When MgPd2Si in Pnma is calculated with r²SCAN, the V_zz at the Mg nucleus is 0.69 ×10²¹ V/m², the quadrupole asymmetry parameter for magnesium is 0.88, the magnitude of the Mg quadrupole coupling constant is 3.32 MHz, the highest zero-field quadrupole resonance frequency of the Mg nuclei is 0.896 MHz, the V_zz at the Pd nucleus is -4.86 ×10²¹ V/m² and the quadrupole asymmetry parameter for palladium is 0.80.